Within HSE06 ΔSCF on r2SCAN geometries, a Si–Mg defect pair (Si_{Ga}–Mg_{Ga}) in gallium nitride (GaN) (charge 0, atom: Si with 4 N at 1.74 to 1.79 Å, part of the defect) (remark: such values missed their lab check; the frozen core may make Si's shifts 10 to 20% too large) is found to have a Si 2p core-level binding energy shift relative to substitutional Si on the Ga site in charge state +1 of -0.51 eV.
Within PBEsol ΔSCF on r2SCAN geometries, an interstitial Ir atom (Ir_{i}) in 4H-SiC (P63mc, no. 186) (4H polytype, charge -1, atom: Si with 3 C at 1.84 to 2.03 Å and 1 Ir at 2.15 Å, 2.2 Å from the defect) (remark: such values missed their lab check; the frozen core may make Si's shifts 10 to 20% too large) is found to have a Si 2p core-level shift relative to the same site in the perfect crystal of -0.87 eV and a Si 2p XPS chemical shift vs. the mean of all silicon sites in the defect-free crystal of -0.89 eV.